First-principles data

amorphous gallium zinc oxide with an atomic Ga:Zn ratio of 1:2, O atom (bonded to 2 Ga and 1 Zn; 3.45 Å from the defect) at an O vacancy (charge 0; the missing O was bonded to 1 Ga and 2 Zn; nearest metals Ga at 1.5 Å, Zn at 1.6 Å, Zn at 2.0 Å, Ga at 3.1 Å and Zn at 3.6 Å); DFT-r2SCAN (remark: not checked against measurements; a learned potential made the glass; with the core hole its sign may differ); initial-state O 1s core-level binding energy shift relative to the O average in the defect-free film 0.06 eV; initial-state O 1s core-level shift (CLS) from the same atom's binding energy in the pristine structure -0.02 eV
tetragonal (P42/nmc) Hf0.5Zr0.5O2 with Cr on 6.25% of the cation sites and compensating vacancies on 1.56% of the O sites, stress-free, one quasi-random Hf15Zr15Cr2O63 cell; DFT-HSE06 (remark: not checked against measurements; the tetragonal cell is distorted, and is tetragonal only on average); theoretical band-gap energy (counting any defect levels) 4.07 eV
SiO2(101) in the α-cristobalite phase functionalized with Si-H groups at 4.9 nm⁻², HfCl4 adsorbed, 1.63 nm² cell, gas at 10 Pa; transition-state theory on r2SCAN+rVV10 (remark: not checked against measurements); log10 θeq of the intact molecule at 250 °C, neglecting reactions -9.5
gas-phase dissociation Ru(PhEt)(dmbd) → Ru(PhEt) + dmbd, PhEt: ethylbenzene, dmbd: 2,3-dimethylbutadiene; B2GP-PLYP-D3(BJ)//ωB97X-D3(BJ) (remark: not checked against measurements); ΔE_diss(0 K) 4.15 eV
amorphous indium gallium zinc oxide with an atomic ratio of In:Ga:Zn = 5:1:3, O atom (bonded to 4 In; to 3 In and 1 Zn without the defect; 3.42 Å from the defect) at interstitial H (charge -1; as a hydroxyl; nearest metals Ga at 2.4 Å, In at 2.4 Å, In at 2.7 Å, Ga at 2.9 Å and In at 2.9 Å); DFT-r2SCAN (remark: not checked against measurements; a learned potential made the glass; the structure isn't a minimum in HSE06; metals trap two of the electrons, and in HSE06 such forms are almost never as stable as charge +1; includes a lasting rearrangement of the glass; without the cell's charged background, about 0.2 eV higher per unit of positive charge; with the core hole its sign may differ); initial-state O 1s core-level binding energy shift relative to the O average in the defect-free film 0.00 eV; initial-state O 1s core-level shift (CLS) from the same atom's binding energy in the pristine structure -0.09 eV
InMe3 adsorbed on bare rutile TiO2(110), coverage 0.87 per nm², intact; rev-vdW-DF2//r2SCAN+rVV10 (remark: not checked against measurements; depends on the slab's thickness; at best metastable, as a reacted form is lower in r2SCAN+rVV10); adsorption energy, defined as E(adsorbate/surface) − E(surface) − E(free adsorbate) -0.79 eV
bare Ru(0001), reaction Ni(CO)4 → Ni(CO)3* + CO* (dissociative adsorption), 1.01 nm² cell; r2SCAN+rVV10 (remark: not checked against measurements); reaction energy for the lowest-energy site found, from separated reactants to product -4.58 eV
gas-phase dissociation AlMe(CF3) → AlMe + CF3; CCSD(T)//ωB97X-D3(BJ) (remark: not checked against measurements); ΔE_diss(0 K) 1.83 eV